{"formula": "ZrPt5Sb", "sg": "P4/mmm", "case": "Sc-for-Zr substitution, 1 in every 4 substituted", "xc": "r²SCAN", "substitution energy [eV]": -0.36}
{"formula": "ErCoIn5", "sg": "P4/mmm", "case": "Mn-for-Co substitution, 1 in every 4 substituted", "xc": "MACE-MPA-0 (machine-learned potential)", "substitution energy [eV]": 0.41}
{"formula": "SrBi2O6", "sg": "P-31m", "case": "P-for-O substitution, 1 in every 18 substituted", "xc": "r²SCAN", "substitution energy [eV]": 1.94}
{"formula": "Ba2Cu4GeSb3", "sg": "C222", "case": "Bi substituting for Sb (4-fold site), 1 in 9", "xc": "r2SCAN+SOC", "remark": "doubtful: it includes the strain energy of another functional's geometry", "substitution energy [eV]": 0.50}
{"formula": "CdHg2Te3", "sg": "Pm", "case": "Ga-for-Hg substitution (site 3 of 4), 1 in every 8 substituted", "xc": "r2SCAN+D4", "substitution energy [eV]": 0.18}
{"formula": "UO2F2", "case": "S-for-F substitution in a sheet, 1 in every 14 substituted", "xc": "SevenNet-0 (machine-learned potential)", "substitution energy [eV]": 4.72}
{"formula": "Mg2CdZnSe4", "sg": "P3m1", "case": "Al-for-Cd substitution, 1 in every 4 substituted", "xc": "PBEsol+D3", "remark": "doubtful: it includes the strain energy of another functional's geometry", "substitution energy [eV]": 0.46}
{"formula": "Pd13Te3", "sg": "Fd-3m", "case": "Cu-for-Pd substitution (next to 1 Te), 1 in every 26 substituted", "xc": "PET-OMat-S (machine-learned potential)", "substitution energy [eV]": 0.29}
{"formula": "CdZn3Se3Te", "sg": "R3m", "case": "Ag-for-Cd substitution, 1 in every 4 substituted", "xc": "PET-MAD-S 1.6 (machine-learned potential)", "substitution energy [eV]": 1.37}
{"formula": "anatase TiO2", "sg": "I41/amd", "case": "Au-for-Ti substitution, 1 in every 10 substituted", "xc": "GGA-PBEsol", "substitution energy [eV]": 11.14}
{"formula": "MoIr3", "sg": "P63/mmc", "case": "Be substituting for Ir, 1 in 18", "xc": "vdW-DF3-opt1", "remark": "doubtful: it includes the strain energy of another functional's geometry", "substitution energy [eV]": 0.61}
{"formula": "TiNb2Mo3", "sg": "P4/mmm", "case": "Ta-for-Nb substitution, 1 in every 8 substituted", "xc": "optB88-vdW", "remark": "doubtful: it includes the strain energy of another functional's geometry", "substitution energy [eV]": -0.09}
{"formula": "ordered Hf0.75Zr0.25C", "sg": "P4/mmm", "case": "Sc-for-Hf substitution (site 1 of 2), 1 in every 12 substituted", "xc": "r2SCAN+rVV10+SOC", "remark": "doubtful: it includes the strain energy of another functional's geometry", "substitution energy [eV]": 1.09}
{"formula": "MoN", "sg": "P3m1", "case": "vanadium-for-Mo substitution, 1 in every 18 substituted", "xc": "r2SCAN+SOC", "remark": "doubtful: it includes the strain energy of another functional's geometry", "substitution energy [eV]": -2.03}
{"formula": "Rh3NiZn4", "sg": "P4/mmm", "case": "Au-for-Ni substitution, 1 in every 4 substituted", "xc": "r²SCAN", "substitution energy [eV]": 0.00}
{"formula": "ZrSiC2", "sg": "P3m1", "case": "Ta-for-Zr substitution, 1 in every 9 substituted", "xc": "HSE", "remark": "doubtful: it includes the strain energy of another functional's geometry", "substitution energy [eV]": 0.66}